the reaction cyclo[CH(O)CH2CH2CHCHCH2CH2CH]* → cod* + O* on Ir(211), cod: 1,5-cyclooctadiene by optB88-vdW//rev-vdW-DF2 (remark: not checked against measurements) → ΔE_rxn (species adsorbed separately) -0.93 eV
bare Mo(110), bis(2,4-dimethylpentadienyl)ruthenium adsorbed, 1.12 nm² cell, gas at 10 Pa by transition-state theory on optB88-vdW//r2SCAN+rVV10 (remark: not checked against measurements; the adsorbed molecule has a nearly broken bond) → log10(equilibrium coverage) of the molecularly adsorbed species at 250 °C, as a fraction of sites and with reactions neglected 0.0
isolated neutral Ti–Y atom pair, lowest electronic state found, relative to the separate atoms by scalar-relativistic Hartree-Fock (remark: not checked against measurements) → pair interaction energy at an interatomic distance of 0.25 Å 9056.2 eV, pair interaction energy at an interatomic distance of 0.3 Å 5983.0 eV, pair interaction energy at an interatomic distance of 0.35 Å 4114.7 eV, pair interaction energy at an interatomic distance of 0.4 Å 2825.4 eV, pair interaction energy at an interatomic distance of 0.45 Å 2012.3 eV, pair interaction energy at an interatomic distance of 0.5 Å 1483.8 eV
EtNH2 adsorbed on amorphous HfO2 with 6.7 OH per nm², coverage 0.84 per nm², intact by r2SCAN+rVV10 (remark: one small patch, and a learned potential made the glass) → E_def(surface) 0.22 eV, E_def(adsorbate) 0.03 eV, interaction energy between the distorted adsorbate and distorted surface -1.60 eV, change in nonlocal dispersion energy on adsorption -0.38 eV
Si(001)-(2×1) with all other surface sites capped by Cl, reaction GaCl3(g) → GaCl2* + Cl* (dissociative adsorption) at the two atoms of one dimer (bare Si and bare Si), 2.36 nm² cell by RPBE//r2SCAN+rVV10 (remark: not checked against measurements) → precursor-state adsorption energy before reaction (negative = bound) -0.08 eV, reaction energy from separated reactants to product -1.25 eV
amorphous phase of In-Ga-Zn-O with 10:1:1 cation stoichiometry, In atom (bonded to 4 O at 1.98 to 2.09 Å), defect-free, quenched sample 3 by LAK on r2SCAN geometries (remark: such values missed their lab check, which had only other elements; a learned potential made the glass) → QCC C_Q for In-115 -274 MHz
dissociative ionization of gaseous Ba(OH)2 to Ba(OH)⁺ + OH + 2e⁻ by electron impact by r2SCAN-D4//ωB97X-D3(BJ) (remark: not checked against measurements) → thermodynamic threshold energy at 0 K 8.86 eV
a-Al2O3 with F coverage of 7.2 nm⁻², O atom (bonded to O and Al of the surface) of adsorbed atomic O, coverage 0.90 per nm² by r2SCAN on r2SCAN+rVV10 geometries (remark: one small patch, and a learned potential made the glass; the surface is metastable, as it has a lower form; a bond of the surface opens; less sure, as electrons probably drifted into a level that the hole pulls down) → O Bader charge (core-hole state, incl. hole charge) -0.38 e, number of electrons gained by the adsorbate on core-hole formation from Bader analysis, which overestimates the charge transfer 0.64
H-covered Si0.5Ge0.5(100) surface (2×1, 1 H on each dimer atom), etch step F2(g) → F (on the site's neighbour Ge) + F (on the site's neighbour Ge), with the surface's Ge-Ge parted (the first reaction of F2 near the Si-Ge back bond of (*Ge)(*GeH)(*Si)SiH), at a site with one Si that starts bonded to H at 1.49, Si at 2.36, Ge at 2.40 and Ge at 2.45 Å, 1.22 nm² cell by r2SCAN+rVV10 (remark: not checked against measurements; one random arrangement of the alloy) → product energy relative to the separated reactants -4.23 eV
adsorbed N2 on Al/Co-terminated CoAl(110) by RPBE//rev-vdW-DF2 (remark: the same calculation in rev-vdW-DF2 missed its lab check) → binding energy to the surface (negative if bound) -0.50 eV, formation energy (reference species: NH3(g), H2(g)) 1.11 eV
supported Al_6 cluster on bare MgO(100), unreacted with the surface by GGA-PBEsol (remark: the same calculation in r2SCAN+rVV10 missed its lab check) → energy of the heaped or upright form less the flat-lying form 0.08 eV
the reaction Ru(acac)3* → Ru(CH3C(O)CHC(CH2)O)(acac)2* + H* on Ru(0001) precovered with 7.5 H per nm², 1.59 nm² cell, acac: acetylacetonate by harmonic transition-state theory on optB88-vdW//rev-vdW-DF2 (remark: the same calculation in rev-vdW-DF2 missed its lab check on clean surfaces' barriers; any barrier to entering the layer is left out; may be too fast, as any rise to the separated fragments isn't counted) → log10 of the reactive sticking probability at 300 °C, assuming no blocking by the layer 0.0
tetragonal (P42/nmc) Hf0.5Zr0.5O2 with Al on 12.5% of the cation sites and compensating vacancies on 3.12% of the O sites, clamped to the polar phase's (001) plane at +2% biaxial strain, in its own lowest orientation, one quasi-random Hf14Zr14Al4O62 cell by r2SCAN+rVV10 (remark: the tetragonal cell is distorted, and is tetragonal only on average) → effective coordination of O atoms 2.9, average first-shell bond length of O 2.083 Å
amorphous phase of In-Ga-Zn-O with 2:2:1 cation stoichiometry, O atom (bonded to 2 In and 1 Ga; 3.36 Å from the defect) at interstitial H (charge +1; as a hydroxyl; nearest metals Ga at 2.2 Å, Ga at 2.5 Å, Ga at 2.7 Å, In at 2.8 Å and Ga at 3.3 Å) by LAK on r2SCAN geometries (remark: such values missed their lab check; a learned potential made the glass) → C_Q(¹⁷O) 5.07 MHz
clean (010) face of orthorhombic NiSi (Pnma, shortest axis b), Si atom (in SiH; bonded to H, and to 4 Ni and Si of the surface) of reacted SiH2 (split into SiH (on Ni and Si) and H (on Ni)), coverage 0.89 per nm² by PBEsol ΔSCF on r2SCAN+rVV10 geometries (remark: its lab check passed, but had no case like this; the thin slab distorts; the surface is metastable, as it has a lower form; other products may be lower) → Si 2p3/2 core-electron binding energy (CEBE) from E_F on a scale anchored to one measured line 99.88 eV, Si 2p3/2 chemical shift referenced to the substrate's own Si 2p3/2 line 0.12 eV
a-InGaZnO4 obtained at a quenching rate of 3 K ps⁻¹, O atom (neighbours Ga at 1.82 Å (which has 4 O), Zn at 1.89 Å (3 O), In at 2.23 Å (6 O); 2.67 Å from the defect) at an O vacancy (charge 0; the missing O was bonded to 1 Ga and 2 Zn; nearest metals Zn at 1.5 Å, Ga at 1.7 Å, Zn at 1.9 Å, Zn at 3.2 Å and Zn at 3.5 Å) by r²SCAN (remark: not checked against measurements; a learned potential made the glass; with the core hole its sign may differ) → initial-state contribution to the O 1s binding energy shift from the average over O atoms in the defect-free film -0.13 eV, initial-state ΔBE(O 1s) vs. the same atom without the defect 0.32 eV
α-cristobalite SiO2(101) slab with single (Q3) silanols at a coverage of 4.9 nm⁻², Si atom (in C4H12NSi; bonded to 2 H and N, and to O of the surface) of the adsorbed product of the step O-H* + SiH2(NHtBu)2 → O-SiH2(NHtBu)* + tBuNH2, coverage 0.61 per nm² by r2SCAN ΔSCF on r2SCAN+rVV10 geometries (remark: its lab check passed, but had no case like this; the product may have lower forms) → binding energy E_b of the silicon 2p3/2 level with respect to the vacuum level of the surface without adsorbates (calibrated to one measured line) 107.40 eV, Si 2p3/2 chemical shift referenced to the substrate's own Si 2p3/2 line -1.25 eV, initial-state component of the Si 2p3/2 binding energy shift with respect to the substrate line -1.09 eV, final-state relaxation term in BE(Si 2p3/2) − BE(substrate Si 2p3/2) -0.16 eV
indium zinc oxide (amorphous, 1 In per 5 Zn), Zn atom (with a share of the trapped electrons; neighbours O at 1.89, 1.98 and 2.06 Å; nearest metal Zn at 2.46 Å; 2.44 Å from the defect) at interstitial H (charge -1; as a hydroxyl; nearest metals Zn at 2.4 Å, Zn at 2.5 Å, Zn at 2.5 Å, Zn at 2.5 Å and Zn at 2.6 Å) by HSE06 ΔSCF on r2SCAN geometries (remark: not checked against measurements; a learned potential made the glass; it may ionize in a larger cell; metals trap two of the electrons, and in HSE06 such forms are almost never as stable as charge +1; without the cell's charged background, about 0.2 eV higher per unit of positive charge) → ΔE_B(Zn 2p) with respect to the pristine-film Zn average -0.12 eV
RP Sr3Ti2O7, (001) film clamped to the lattice of SrMoO3, space group Cmc21, the ideal Ruddlesden-Popper cell's axes a ≤ b, single domain at 0 K and fixed strain by DFT-LDA (remark: the same calculation in r2SCAN+rVV10 missed its lab check; functionals give different space groups; the cell is polar, so this may be a frozen ferroelectric's response) → relative permittivity normal to the film between −1 and +1 MV/cm 23.4, through-thickness polarization induced by a 1 MV/cm field 1.98 μC/cm², electrostatic energy density stored at 1 MV/cm along the film normal 0.99 J/cm³
near-interface V_N in a pseudomorphic Al0.25Ga0.75N/GaN(0001) heterostructure, 1.0 Å into the Al0.25Ga0.75N from interface 1, the Ga face, (0001), of GaN against Al0.25Ga0.75N, at a site bonded to 4 Ga by HSE (remark: one site in one model; this method missed its lab check) → a_iso (69Ga, atom with the most spin, q = +2) 64.5 MHz
wurtzite aluminum nitride in P63mc, No. 186, substitutional technetium on the aluminum site, charge 0 by r²SCAN (remark: such values missed their lab check, which had only other elements) → initial-state Al 2p core-level binding-energy shift relative to the perfect crystal, averaged over 3 atoms 2.8 Å from the defect center 0.01 eV, initial-state Al 2p core-level binding-energy shift relative to the perfect crystal, averaged over 6 atoms 3.2 Å from the defect center -0.04 eV, initial-state Al 2p core-level binding-energy shift relative to the perfect crystal, averaged over 3 atoms 3.3 Å from the defect center -0.11 eV, initial-state ΔBE(Al 2p) vs. defect-free crystal (single atom at r = 4.6 Å from defect center) 0.32 eV
monoclinic ZrO2 in P21/c, C on O's site, charge +1, spin 1/2, on the O site with 3 Zr at a mean 2.09 Å, about C1 symmetry by r2SCAN on HSE06 geometries (remark: this charge is never the stable one) → total net spin on carbon atoms 0.62 electrons, total net spin on oxygen atoms 0.25 electrons, total net spin on zirconium atoms 0.13 electrons
amorphous In-Ga-Zn oxide (In:Ga:Zn = 2:1:3), In atom (neighbours O at 2.15, 2.15, 2.21 and 2.28 Å; H at 1.75 Å; nearest metal Zn at 2.87 Å; 1.75 Å from the defect) at interstitial H (charge -1; as H on metal; nearest metals In at 1.8 Å, In at 2.5 Å, In at 2.9 Å, In at 3.2 Å and Zn at 3.3 Å) by HSE06 on r2SCAN geometries (remark: such values missed their lab check, which had only other elements; a learned potential made the glass; usually not the lowest form at this charge) → QCC C_Q for In-115 -404 MHz, η (EFG) 0.23
Ge(001)-(2×1) with all other surface sites capped by H, reaction SiH2* → Si* + H2(g) (elimination from an adsorbed fragment; the group's H leaves with one of its own H atoms) bridging neighbouring atoms of two dimers in one row (Ge and Ge), 2.56 nm² cell by ωB97M-V//r2SCAN+rVV10 (remark: not checked against measurements) → net reaction energy to the desorbed, separated products 1.38 eV, surface reaction energy excluding product desorption 1.35 eV, desorption energy E_des (gaseous product) 0.03 eV
NH3 adsorbed on bare Au(111), coverage 0.86 per nm², intact by RPBE (remark: the same calculation in r2SCAN+rVV10 missed its lab check; the real surface's reconstruction is left out) → ΔE_ads (negative means binding) -0.18 eV
gas-phase electron-impact dissociative ionization MoS + e⁻ → S⁺ + Mo + 2e⁻ by ωB97M-V//ωB97X-D3(BJ) (remark: not checked against measurements) → thermodynamic threshold energy at 0 K 14.03 eV
isolated neutral W–Re atom pair, lowest electronic state found, head-on collision, by centre-of-mass energy by scalar-relativistic PBE0 (remark: not checked against measurements; lacks spin-orbit coupling, which matters here) → closest-approach distance at 1 eV 1.716 Å, closest-approach distance at 3 eV 1.666 Å, closest-approach distance at 10 eV 1.554 Å, closest-approach distance at 30 eV 1.400 Å, closest-approach distance at 100 eV 1.189 Å
hexagonal boron nitride, nickel at an interstitial site by HSE (remark: a lower state may be missing; less sure for a partly filled d or f shell; a charge may not be stable; the host's gap may be too narrow; this method missed its lab check) → (0/2-) transition level above the valence band 5.31 eV, (0/2-) transition level below the conduction band 0.20 eV
an N dangling bond (backed by two Si) near the interface of nitrided SiO2 on Si(001), 1.9 Å into the amorphous SiO2 from interface 2, total charge 0, reaction: N-H + H′2 → N-H′ + HH′ by RPBE + transition-state theory with a kT/h prefactor (remark: one path at one site in one model; the same calculation in HSE06 missed its lab check) → common logarithm of the forward rate coefficient in s⁻¹, with zero-point correction, at 125 °C -31.5, common logarithm of the forward rate coefficient in s⁻¹, with zero-point correction, at 400 °C -13.1, log10 of the ZPE-corrected reverse rate constant in s⁻¹ at 125 °C -31.4, log10 of the ZPE-corrected reverse rate constant in s⁻¹ at 400 °C -13.1
the aqueous cleavage of the Si-O bond of Si(OSiH3)2(OH)-OSiH3 (a cluster model of SiO2) by water, 3 further explicit waters, in pure water, associative path by ωB97M-V/C-PCM//B3LYP-D4 (remark: this method missed its lab check) → activation free energy at 25 °C (largest rise from the reactants or any earlier minimum) 89.0 kJ mol⁻¹, lg(k/s⁻¹) per bond from Eyring theory in pure H2O at 25 °C -2.8
Si vacancy on the Si-terminated C49-TiSi2(010) surface, ideal cut, lowest-energy termination by RPBE (remark: the same calculation in r2SCAN missed its lab check on pure metals' adatoms; this ideal face wouldn't be stable in equilibrium) → migration energy along [100] 0.46 eV, E_f + E_m, diffusion ∥ [100], stoichiometric, 300 °C 0.78 eV, migration barrier perpendicular to [100] 0.59 eV, Arrhenius activation energy for diffusion (formation + migration) at right angles to [100], stoichiometric material at 300 °C 0.91 eV, transition-state energy above the lowest-lying metastable state on the migration path across [100] 0.45 eV
amorphous phase of In-Ga-Zn-O with 4:1:1 cation stoichiometry, O atom (bonded to 3 In; 2.20 Å from the defect) at an O vacancy holding one H (charge +1; as H on metal; the missing O was bonded to 4 In; nearest metals In at 2.0 Å, In at 2.1 Å, In at 2.2 Å, In at 2.8 Å and In at 3.7 Å) by LAK on r2SCAN geometries (remark: such values missed their lab check; a learned potential made the glass) → C_Q(¹⁷O) 5.00 MHz